H2O on partially silylated alpha-cristobalite SiO2(101) with 2.4 OSiMe3 and 2.4 OH per nm², coverage 0.61 per nm², intact by RPBE-D3//r2SCAN+rVV10 (remark: not checked against measurements; one of several forms of this termination) → adsorption energy (negative if bound) -0.63 eV
toluene adsorbed on hydroxylated α-Al2O3(0001), with 15.3 bridging OH per nm², coverage 0.73 per nm², intact by rev-vdW-DF2//r2SCAN+rVV10 (remark: not checked against measurements) → adsorption energy (negative if bound) -0.55 eV
H2O adsorbed on Co/Si-terminated CoSi2(110) by optB88-vdW//rev-vdW-DF2 (remark: the same calculation in rev-vdW-DF2 missed its lab check) → adsorption energy (negative if bound) -0.53 eV
AlHI2 adsorbed on Al/Ni-terminated NiAl(110) by r2SCAN+rVV10//rev-vdW-DF2 (remark: the same calculation in rev-vdW-DF2 missed its lab check) → adsorption energy (negative if bound) -2.50 eV, formation energy (against Al(s), HI(g) and H2(g)) -3.96 eV
NbCl5 precursor or reactant on an unpassivated monoclinic ZrO2(-111) surface, coverage 0.75 per nm², intact by HSE06-D3//r2SCAN+rVV10 (remark: not checked against measurements) → adsorption energy (negative if bound) -3.71 eV
HNMe2 adsorbed on amorphous HfO2 with 6.7 F per nm², coverage 0.84 per nm², intact by r2SCAN+rVV10 (remark: not checked against measurements; one small patch, and a learned potential made the glass; the surface is metastable, as it has a lower form; a bond of the surface opens) → adsorption energy (negative if bound) -1.79 eV
Hf(NEt2)4 adsorbed on Si(100)-(2×1), with one Cl on each dimer atom, coverage 0.42 per nm², intact by r2SCAN+rVV10 (remark: not checked against measurements; the gap nearly closes, so it's sensitive to the cell and method) → adsorption energy (negative if bound) -0.72 eV
SiMe3(NEt2) adsorbed on bare Ru(0001), coverage 0.99 per nm², intact by rev-vdW-DF2 (remark: the same calculation in r2SCAN+rVV10 missed its lab check) → adsorption energy (negative if bound) -1.02 eV
acetic acid adsorbed on chlorinated rutile TiO2(110), with 2.6 terminal Cl and 2.6 bridging Cl per nm², coverage 0.87 per nm², intact by rev-vdW-DF2//r2SCAN+rVV10 (remark: not checked against measurements; depends on the slab's thickness) → adsorption energy (negative if bound) -1.45 eV
Al(CH2CHCH2)Cl2/CoAl(110) with mixed Al/Co termination by RPBE//rev-vdW-DF2 (remark: the same calculation in rev-vdW-DF2 missed its lab check; some starts fell apart, so it may be short-lived) → adsorption energy (negative if bound) -1.50 eV, formation energy (against Al(s), CH4(g), HCl(g) and H2(g)) 0.15 eV
Sn(NMe2)4 adsorbed on bare Rh(111), coverage 1.01 per nm², intact by rev-vdW-DF2 (remark: the same calculation in r2SCAN+rVV10 missed its lab check; partly dissociated, with a bond stretched by over 18%; at best metastable, as a reacted form is lower in r2SCAN+rVV10) → adsorption energy (negative if bound) -3.86 eV
tBuCOOH adsorbed on β-Si3N4(0001) with 6.0 F and 6.0 NH per nm², coverage 0.67 per nm², intact by HSE06-D3//r2SCAN+rVV10 (remark: not checked against measurements) → adsorption energy (negative if bound) -0.78 eV